* Mn3Ta7O20 (Cmmm), neutral O vacancy, O-rich: r2SCAN energy of formation 5.65 eV
* K6FeW2O12 (C2/m, monoclinic), v_O^0 defect, μ_O at the O-rich limit: r2SCAN+U energy of formation 1.10 eV
* TlAcW2O8 (I-4, tetragonal), v_Tl^0 defect, μ_Tl at the Tl-rich limit: r2SCAN energy of formation 2.61 eV
* Ag2HgGeSeS3 (Cm, monoclinic), v_Se^0 defect, μ_Se at the Se-rich limit: HSE06 energy of formation 1.66 eV
* Ti7NbN8 (Fm-3m, cubic), v_N^0 defect, μ_N at the N-rich limit: r2SCAN energy of formation 2.73 eV
* MnNiAl2 (I4/mmm), neutral Mn vacancy, Mn-rich: r2SCAN energy of formation -0.17 eV
* TmHfN2 (I41/amd, tetragonal), v_N^0 defect, μ_N at the N-rich limit: r2SCAN energy of formation 4.42 eV
* Bi4Hf3S12 (C2/m), neutral S vacancy, S-rich: HSE06+D3 energy of formation 2.08 eV
* Mg24Pt16Zn9 (R3m, rhombohedral), v_Pt^0 defect, μ_Pt at the Pt-rich limit: r2SCAN energy of formation 2.34 eV
* TaMo3Se2S6 (Pmm2, orthorhombic), v_Se^0 defect, μ_Se at the Se-rich limit: r2SCAN+rVV10 energy of formation 3.03 eV
* AlBN2 (Pna21, orthorhombic), v_N^0 defect, μ_N at the N-rich limit: r2SCAN energy of formation 5.98 eV
* Mg2WMo5S8 (P1), neutral S vacancy, S-rich: r2SCAN+rVV10 energy of formation 3.49 eV
* K12BaY13BiS25 (P1, triclinic), v_S^0 defect, μ_S at the S-rich limit: r2SCAN energy of formation 5.17 eV
* tetragonal SrMoO4, v_O^0 defect, μ_O at the O-rich limit: r2SCAN energy of formation 5.39 eV
* Hf12O23 (P1), neutral Hf vacancy, Hf-rich: r2SCAN energy of formation 4.04 eV
* NdCoOsSi2 (I-4m2, tetragonal), v_Nd^0 defect, μ_Nd at the Nd-rich limit: r2SCAN energy of formation 4.85 eV
* Ti3VO6 (Pc, monoclinic), Va_O^0 defect, μ_O at the O-rich limit: r2SCAN energy of formation 6.05 eV
* Ca6GeAsN2 (P42/mnm, tetragonal), v_N^0 defect, μ_N at the N-rich limit: r2SCAN energy of formation 1.37 eV
* Ta2Te2O11 (C2/c, monoclinic), v_O^0 defect, μ_O at the O-rich limit: r2SCANh energy of formation 2.55 eV
* AlTi3N4 (Pm-3m, cubic), v_N^0 defect, μ_N at the N-rich limit: r2SCAN energy of formation 2.63 eV
* BaSb2Te4 (C2/m, monoclinic), v_Sb^0 defect, μ_Sb at the Sb-rich limit: r2SCAN+rVV10 energy of formation 1.74 eV
* TaRu7 (P-6m2, hexagonal), v_Ru^0 defect, μ_Ru at the Ru-rich limit: r2SCAN energy of formation 2.50 eV
* KPb2BiSe4 (C2/m, monoclinic), v_Pb^0 defect, μ_Pb at the Pb-rich limit: r2SCAN+rVV10 energy of formation 2.83 eV
* Ti3CN2 (Immm, orthorhombic), v_N^0 defect, μ_N at the N-rich limit: r2SCAN energy of formation 2.94 eV
* Cs2AgTaTe4 (Fddd, orthorhombic), v_Ag^0 defect, μ_Ag at the Ag-rich limit: r2SCAN energy of formation 1.35 eV
* TlSr2NbO6 (P21/c, monoclinic), v_O^0 defect, μ_O at the O-rich limit: PBEsol energy of formation 2.58 eV
* CaGdO2 (R-3m, rhombohedral), v_O^0 defect, μ_O at the O-rich limit: r2SCAN energy of formation 6.71 eV
* KBa12Sr3Ir8Ta8O48 (F-43m, cubic), v_O^0 defect, μ_O at the O-rich limit: PBEsol energy of formation 4.36 eV
* NaLi5Zn6V5SbO24 (P1, triclinic), Va_O^0 defect, μ_O at the O-rich limit: PBEsol energy of formation 2.01 eV
* LiBa4BiTe3 (Pbcm, orthorhombic), v_Te^0 defect, μ_Te at the Te-rich limit: r2SCAN+rVV10 energy of formation 4.55 eV
* Sr4AcAsSe4 (P21/m, monoclinic), v_Se^0 defect, μ_Se at the Se-rich limit: r2SCAN+rVV10 energy of formation 5.23 eV
* Tl3Ru4O14 (C2, monoclinic), v_O^0 defect, μ_O at the O-rich limit: r2SCAN energy of formation 0.80 eV